{"formula": "Ag16MgZn7Si8Se32", "sg": "I-4, no. 82", "xc": "r²SCANh", "density [g/cm³]": 5.31, "energy above competing phases [meV/atom]": 2}
{"formula": "La2CuO4", "sg": "Cmce, no. 64", "xc": "r²SCAN+rVV10", "density [g/cm³]": 7.15, "energy above competing phases [meV/atom]": 15, "cohesive energy [eV/atom]": 6.34, "observed": "density = 7.03 g/cm³ (single crystal, annealed in N2)"}
{"formula": "NiPtO2", "sg": "R-3m, no. 166", "xc": "r²SCAN", "density [g/cm³]": 11.15, "energy above competing phases [meV/atom]": -86, "cohesive energy [eV/atom]": 4.93, "states at Fermi level [per eV per atom]": 0.41}
{"formula": "SiSeS", "sg": "P2_1/c, no. 14", "xc": "optB86b-vdW", "density [g/cm³]": 3.09, "energy above competing phases [meV/atom]": 7, "observed": "SiSeS (phase not stated): density = 2.63 g/cm³ (orthorhombic, shock-synthesised)"}
{"formula": "Ba2Ni2Ga", "sg": "R-3m", "xc": "vdW-DF-cx", "density [g/cm³]": 5.42, "energy above competing phases [meV/atom]": 2, "states at Fermi level [per eV per atom]": 0.95}
{"formula": "monoclinic CaGa2O4", "xc": "r²SCAN", "density [g/cm³]": 4.37, "energy above competing phases [meV/atom]": 1, "cohesive energy [eV/atom]": 5.19}
{"formula": "galena (PbS)", "xc": "r²SCAN", "density [g/cm³]": 7.45, "energy above competing phases [meV/atom]": -366, "cohesive energy [eV/atom]": 3.54, "observed": "density = 7.61 g/cm³ (298 K), cohesive energy = 137 kcal/mol"}
{"formula": "Zr2GeTe", "sg": "P6_3/mmc, no. 194", "case": "no spin", "xc": "r²SCAN", "density [g/cm³]": 7.00, "cohesive energy [eV/atom]": 5.29, "states at Fermi level [per eV per atom]": 0.206}
{"formula": "ZrN", "sg": "P6_3/mmc, no. 194", "xc": "r²SCAN", "density [g/cm³]": 7.23, "energy above competing phases [meV/atom]": -92, "cohesive energy [eV/atom]": 7.19, "states at Fermi level [per eV per atom]": 0.10, "observed": "ZrN (B1, Fm-3m): density = 7.3 g/cm³ (X-ray); ZrN (NaCl type, Fm-3m): cohesive energy = 7.52 eV per atom"}
{"formula": "KMgAsO4", "sg": "P2_1, no. 4", "xc": "r²SCAN", "density [g/cm³]": 3.07, "energy above competing phases [meV/atom]": 23, "cohesive energy [eV/atom]": 4.53}
{"formula": "Ag2CdSiS4", "sg": "Pc", "xc": "r²SCAN", "density [g/cm³]": 4.51, "energy above competing phases [meV/atom]": -16, "cohesive energy [eV/atom]": 3.48}
{"formula": "MgFeTi(PO4)3", "sg": "R3c, no. 161", "xc": "r²SCAN+U", "density [g/cm³]": 3.17, "energy above competing phases [meV/atom]": 3}
{"formula": "Sc12MgCo5", "sg": "Immm, no. 71", "xc": "r²SCAN", "density [g/cm³]": 4.01, "energy above competing phases [meV/atom]": 48, "cohesive energy [eV/atom]": 4.23, "states at Fermi level [per eV per atom]": 0.82}
{"formula": "Gd2SeBr2", "sg": "R-3m, no. 166", "xc": "r²SCAN+D4", "density [g/cm³]": 6.42, "energy above competing phases [meV/atom]": 9, "states at Fermi level [per eV per atom]": 0.28}
{"formula": "rutile SnO2", "sg": "P4_2/mnm, no. 136", "xc": "r²SCAN", "density [g/cm³]": 6.89, "energy above competing phases [meV/atom]": -510, "cohesive energy [eV/atom]": 4.81, "observed": "density = 6.99 g/cm³, cohesive energy = 4.77 eV per atom (tetragonal, atomization enthalpy at 298 K, thermochemical cycle)"}
{"formula": "CaY2BeO5", "sg": "P2_1/c, no. 14", "xc": "r²SCAN", "density [g/cm³]": 5.00, "energy above competing phases [meV/atom]": 96, "cohesive energy [eV/atom]": 6.58}
{"formula": "Bi2Sn2Te5", "sg": "P-3m1", "xc": "rev-vdW-DF2", "density [g/cm³]": 7.10, "energy above competing phases [meV/atom]": 3}
{"formula": "Ca3Rh2", "sg": "I4/mmm, no. 139", "case": "no spin", "xc": "r²SCAN", "density [g/cm³]": 4.53, "cohesive energy [eV/atom]": 3.73, "states at Fermi level [per eV per atom]": 0.45}
{"formula": "Nb4O5", "sg": "P4_2/nmc, no. 137", "xc": "BEEF-vdW", "density [g/cm³]": 6.87, "energy above competing phases [meV/atom]": 44, "states at Fermi level [per eV per atom]": 0.30}
{"formula": "Cr5Si", "sg": "P-3m1", "xc": "r²SCAN", "density [g/cm³]": 6.61, "energy above competing phases [meV/atom]": 29, "cohesive energy [eV/atom]": 3.76, "states at Fermi level [per eV per atom]": 0.56}
{"formula": "CsGeTaS5", "sg": "P-1", "xc": "r²SCAN", "density [g/cm³]": 4.06, "energy above competing phases [meV/atom]": 17, "cohesive energy [eV/atom]": 4.40, "observed": "density = 4.363 g/cm³ (triclinic, calculated from X-ray cell)"}
{"formula": "Ba2RuO5", "sg": "I4mm, no. 107", "xc": "r²SCAN", "density [g/cm³]": 5.43, "energy above competing phases [meV/atom]": 106, "cohesive energy [eV/atom]": 5.13}
{"formula": "Sr2MgPt7P3", "sg": "I-4m2, no. 119", "xc": "r²SCAN", "density [g/cm³]": 12.11, "energy above competing phases [meV/atom]": -42, "cohesive energy [eV/atom]": 5.23, "states at Fermi level [per eV per atom]": 0.39}
{"formula": "Nb3WMo6", "sg": "P2_1/m, no. 11", "xc": "r²SCAN", "density [g/cm³]": 10.59, "energy above competing phases [meV/atom]": 11, "cohesive energy [eV/atom]": 6.19, "states at Fermi level [per eV per atom]": 0.43}